We ran HSE06 hybrid DFT on the Y_{Zr}–V_{O} complex in HfZrO4 in #7 (chemically ordered alloy, most stable configuration at every charge state) (remark: the supercell may bias an open shell's anisotropy; not checked against measurements) and found that its biaxial strain coefficient of the formation energy ((001) plane, tensile strain positive) in charge state +2, Fermi energy at the valence-band maximum is -48 meV/% and its slope of defect formation energy vs. tensile strain, uniaxial stress along [100], charge +2, Fermi level at the valence band edge is 3 meV/%. When the O atom (of those within 4 Å) whose 1s level changes most at an O vacancy (charge 0) in amorphous In-Zn oxide (In:Zn = 1:2) is calculated with HSE06 on r²SCAN geometries (remark: such values missed their lab check; a learned potential made the glass; some sites may ionize in a larger cell; some sites aren't minima in HSE06; some sites include a lasting rearrangement of the glass), the average absolute ¹⁷O quadrupole coupling constant C_Q for the 9 sites where O is bonded to 1 In and 3 Zn is 2.10 MHz.